First-principles data

DFT-r2SCAN gives Ba2 In5 Mg12 (R-3m) an electronic density of states at the Fermi level N(EF) of 0.31 per eV per atom.

DFT-r2SCAN predicts that Al1 Mg3 Sc4 (R-3m) has an electronic density of states at the Fermi level N(EF) of 0.90 per eV per atom.

DFT-r2SCAN predicts that Ca1 Ga2 Pd1 Rh1 (I-4m2) has an electronic density of states at the Fermi level N(EF) of 0.37 per eV per atom.

DFT-r2SCAN gives La3Pd4Au2 (C2/m) an electronic density of states at the Fermi level N(EF) of 0.47 per eV per atom.

DFT-r2SCAN predicts that CaYSc2Se4 (P2/m) has an electronic density of states at the Fermi level N(EF) of 0.53 per eV per atom.

DFT-r2SCAN gives CuGaSn (R-3m) an electronic density of states at the Fermi level N(EF) of 0.33 per eV per atom.

r2SCAN+rVV10 gives As1 La4 Se3 (Pm-3m) an electronic density of states at the Fermi level N(EF) of 0.49 per eV per atom.

DFT-r2SCAN gives Pt6 Rh1 Sc1 (P4/mmm) an electronic density of states at the Fermi level N(EF) of 0.97 per eV per atom.